Computed values

compound & space group & system & method & remark & result \\
\hline
In₂SnTeO₈ & No. 65 & - & mTASK & - & hole mass (harmonic mean over directions) 1.603 m_e \\
MgHg₃S₃Se & No. 160 & (112̄0) surface, 10.4 Å film & WC & - & electron affinity 4.54 eV \\
Na₂LiCoH₆ & No. 164 & (112̄0) surface, 7.5 Å film & r2SCAN+rVV10 & - & electron affinity 2.79 eV \\
ScIn₂GaN₄ & No. 160 & Cd_{In} (site 2 of 2), 1 in 8 & PET-OMAD-S (machine-learned potential) & - & substitution energy 1.26 eV \\
ScOBr & Pmmn & sheet, 2 layers & r2SCAN+D3(BJ)-ATM & - & cleavage energy 0.19 J/m² \\
Ga3Al3As5Sb & Pm & neutral As vacancy (site 2 of 5), 24-atom cell, from the pure elements & DFT-LDA & doubtful: it includes the strain energy of another functional's geometry & formation energy 3.26 eV \\
GeBi4S7 & Cm & neutral S interstitial, 36-atom cell, from the pure elements & DFT-LDA & doubtful: it includes the strain energy of another functional's geometry & formation energy 0.50 eV \\
Ba₃Ti₂O₆ & No. 139 & - & r²SCAN & - & volume 15.7 Å³ per atom \\
Pt₄Si & No. 129 & (100) surface, 3.9 Å film & BLYP & - & work function 4.80 eV \\
hexagonal UPt₃ & - & (0001) surface, 5.0 Å film & DFT-LDA & - & density of states within about 0.2 eV of the Fermi level 1.952 states/eV per atom; spin polarisation near the Fermi level 80.47 %; largest spin moment on one atom 1.397 μB \\
Ca₂HfO₄ & No. 55 & (100) surface, 11.4 Å film & GGA-PBEsol & - & ionization potential 5.70 eV \\
HfPt₂O₆ & No. 162 & - & GGA-PBEsol & - & volume 11.3 Å³ per atom \\